Simulation summary

Crystal  Symmetry  Case  Method  Remark  Average electron effective mass [m_0]
Cd3MgZnSeTe4  No. 21  -  DFT (r2SCAN)  -  0.13
Sn4GeSeTe4  No. 160  on the lattice of Pb4GeSeTe4  PW91  -  0.27
HgMgSeTe  R3m  -  DFT (PBEsol)  doubtful: the gap is so narrow that the bands may be inverted  0.04
Sr2HfTiO6  No. 25  +3% biaxial strain in the (010) plane, other dimensions held  r²SCAN+rVV10  doubtful  1.74
SrCaCd4As4  C2/m  -  DFT (PBEsol)  doubtful: the gap is so narrow that the bands may be inverted  0.03
SnGe4SeTe4  No. 8  +1% biaxial strain in the (010) plane  DFT (PBE)  doubtful  0.28
ZrSiN2O  No. 9  on the lattice of GeSiN2O  DFT (PBE)  -  1.67
KCuCl2  No. 123  -  AM05  -  0.32
Ta3VO10  No. 6  -  GLLB-SC  doubtful  2.76
half-Heusler HfNiSi  -  +3% biaxial strain in the (001) plane, other dimensions held  DFT (PBE)  doubtful  0.77
BaSrHfSnO6  Pmmm  -  DFT (PBE)  -  0.35
PbGeSSe  No. 26  -1.5% biaxial strain in the (010) plane, other dimensions held  PW91  doubtful  0.21
ordered W0.5Mo0.5O3  No. 103  -2.25% biaxial strain in the (001) plane  DFT (r2SCAN)  doubtful  0.31
In5Ga3Te3Se5  No. 8  -3% uniaxial strain along [010]  DFT (LDA)  -  0.06
In2GaAlS6  No. 146  -  DFT (PBEsol)  -  0.11
As2FeAlO6  No. 160  -  DFT (PBEsol)  -  2.95
ZrCl4  No. 13  -2% uniaxial strain along [100]  r²SCAN+rVV10  doubtful  3.15
CaTiO3  No. 221  on the lattice of PbTiO3  DFT (r2SCAN)  -  0.62
ordered MoS0.5Se1.5  No. 31  -0.8% biaxial strain in the (001) plane  optB88-vdW  doubtful  0.57
Pb2ScNbO6  No. 123  -  DFT (PBE)  doubtful  0.45
LaYSc2O6  No. 164  -  DFT (PBE)  -  0.95
ordered Cd0.25Zn0.75Se  No. 215  +0.8% biaxial strain in the (001) plane  DFT (PBEsol)  -  0.08
cristobalite-type BPO4  I-4  -1.5% uniaxial strain along [110], other dimensions held  DFT (r2SCAN)  -  0.56
CaCO3  No. 62  -1.6% biaxial strain in the (001) plane  DFT (PBEsol)  doubtful: the differences between the cells may be largely numerical noise or rounding  1.30